DFT results

rev-vdW-DF2 run on HCOOH adsorbate on the clean (111) surface of palladium, non-dissociative adsorption, θ = 0.95 nm⁻² finished: shortest bond from adsorbate O to surface Pd = 2.23 Å